Computed values

We ran PET-OMat-S (machine-learned potential) on cubic RuVSb (space group F-43m) (using the VFeSb cell parameters) and found that its polycrystalline longitudinal elastic wave velocity v_l is 5.992 km s⁻¹, its S-wave velocity of the polycrystalline material is 2.240 km s⁻¹ and its Debye temperature Θ_D from the average sound velocity is 299.5 K. Experimentally, GaSb (F-43m) at ambient pressure has a longitudinal speed of sound of 4.26 km/s (298 K) and a transverse speed of sound of 2.52 km/s. Experimentally, GaSb (zincblende, F-43m) at ambient pressure has a Debye temperature of 266 K (300 K). We ran PET-OMAD-S (machine-learned potential) on GaSb (under 4 GPa pressure) and found that its polycrystalline longitudinal elastic wave velocity v_l is 4.120 km s⁻¹, its S-wave velocity of the polycrystalline material is 2.082 km s⁻¹ and its Debye temperature Θ_D from the average sound velocity is 232.8 K. When cubic Ti3TaC4 (space group Pm-3m) is calculated with MACE-MPA-0 (machine-learned potential), the polycrystalline longitudinal elastic wave velocity v_l is 8.941 km s⁻¹, the S-wave velocity of the polycrystalline material is 5.446 km s⁻¹ and the Debye temperature Θ_D from the average sound velocity is 819.8 K. When CaMgSc4In6 (space group C2/m) is calculated with GGA-PBEsol, the polycrystalline longitudinal elastic wave velocity v_l is 4.238 km s⁻¹, the S-wave velocity of the polycrystalline material is 2.334 km s⁻¹ and the Debye temperature Θ_D from the average sound velocity is 273.9 K. We ran HSE on trigonal ZrHf2Li3Se6 (space group P-31m) and found that its polycrystalline longitudinal elastic wave velocity v_l is 4.070 km s⁻¹, its S-wave velocity of the polycrystalline material is 2.432 km s⁻¹ and its Debye temperature Θ_D from the average sound velocity is 296.6 K. When orthorhombic AuPd4La (space group Cmmm) is calculated with GGA-PBEsol, the polycrystalline longitudinal elastic wave velocity v_l is 4.379 km s⁻¹, the S-wave velocity of the polycrystalline material is 2.177 km s⁻¹ and the Debye temperature Θ_D from the average sound velocity is 275.5 K. When monoclinic GaAlLaCaSi2 (space group C2/m) is calculated with GGA-PBEsol, the polycrystalline longitudinal elastic wave velocity v_l is 5.653 km s⁻¹, the S-wave velocity of the polycrystalline material is 3.458 km s⁻¹ and the Debye temperature Θ_D from the average sound velocity is 408.0 K. When monoclinic CaSr3Se8 (space group P2) is calculated with GGA-PBEsol, the polycrystalline longitudinal elastic wave velocity v_l is 3.742 km s⁻¹, the S-wave velocity of the polycrystalline material is 1.975 km s⁻¹ and the Debye temperature Θ_D from the average sound velocity is 218.6 K. When tetragonal SnV4Zr4Ge3 (space group I4mm) is calculated with GGA-PBEsol, the polycrystalline longitudinal elastic wave velocity v_l is 5.615 km s⁻¹, the S-wave velocity of the polycrystalline material is 2.821 km s⁻¹ and the Debye temperature Θ_D from the average sound velocity is 365.6 K. When Ta4CrRu3N4 (space group I4mm) is calculated with GGA-PBEsol, the polycrystalline longitudinal elastic wave velocity v_l is 6.308 km s⁻¹, the S-wave velocity of the polycrystalline material is 3.470 km s⁻¹ and the Debye temperature Θ_D from the average sound velocity is 509.5 K. We ran GAM on cubic CoMnTiGe (space group F-43m) and found that its polycrystalline longitudinal elastic wave velocity v_l is 7.025 km s⁻¹, its S-wave velocity of the polycrystalline material is 4.233 km s⁻¹ and its Debye temperature Θ_D from the average sound velocity is 607.9 K. When RbNiH (space group Cmcm) is calculated with HSE, the polycrystalline longitudinal elastic wave velocity v_l is 2.847 km s⁻¹, the S-wave velocity of the polycrystalline material is 1.526 km s⁻¹ and the Debye temperature Θ_D from the average sound velocity is 177.9 K. When cubic In2MgBa (space group Fm-3m) is calculated with GGA-PBEsol, the polycrystalline longitudinal elastic wave velocity v_l is 2.773 km s⁻¹, the S-wave velocity of the polycrystalline material is 1.050 km s⁻¹ and the Debye temperature Θ_D from the average sound velocity is 116.0 K. We ran GGA-PBEsol on monoclinic AgCrSe4 (space group P2/m) and found that its polycrystalline longitudinal elastic wave velocity v_l is 3.507 km s⁻¹, its S-wave velocity of the polycrystalline material is 2.008 km s⁻¹ and its Debye temperature Θ_D from the average sound velocity is 240.4 K. When NbWAl (space group Cmcm) is calculated with GGA-PBEsol, the polycrystalline longitudinal elastic wave velocity v_l is 5.373 km s⁻¹, the S-wave velocity of the polycrystalline material is 2.704 km s⁻¹ and the Debye temperature Θ_D from the average sound velocity is 357.9 K. When monoclinic Al6Ti3ZrHf2 (space group C2/m) is calculated with GGA-PBEsol, the polycrystalline longitudinal elastic wave velocity v_l is 5.801 km s⁻¹, the S-wave velocity of the polycrystalline material is 3.292 km s⁻¹ and the Debye temperature Θ_D from the average sound velocity is 422.7 K.